Compound, Symmetry, Method, Maximum ρλ over the transport axes [×10⁻¹⁶ Ω m²]
Ho₃Ag₃Ga₈, Immm, r²SCAN, 48.5